Calculated properties

## bare RuAl(110), surface Ru atom (bonded to 6 Al and 4 Ru, and to C and Si of the adsorbate; 0.3 Å above the adsorbate-free surface's top heavy atom) beside reacted SiMe3F (split into C2H6FSi (on Ru) and CH3 (on Ru)), coverage 1.00 per nm²
r2SCAN ΔSCF on r2SCAN+rVV10 geometries results
remark: its lab check passed, but had no case like this; other products may be lower
core-level Ru 3d5/2 binding-energy shift (relative to the substrate's own line): 0.49 eV
initial-state part of the Ru 3d5/2 shift (relative to the substrate's own line): 0.47 eV
final-state (screening) part of the Ru 3d5/2 shift (relative to the substrate's own line): 0.02 eV

## clean Mo(110), Ru atom (in C8H10O2Ru; bonded to 6 C, and to 3 Mo of the surface) of the adsorbed product of the step Ru(dmbd)(CO)3 → Ru(dmbd)(CO)2* + CO* (dmbd = 2,3-dimethylbutadiene), adsorbate coverage of 0.89 per nm²
PBEsol ΔSCF on r2SCAN+rVV10 geometries results
remark: not checked against measurements; the product may have lower forms; less sure for a transition metal in a compound
core-level Ru 3d5/2 binding-energy shift (relative to Ru bonded to 7 C in gaseous Ru(dmbd)(CO)3, after adding the adsorbate-free surface's work function): -2.29 eV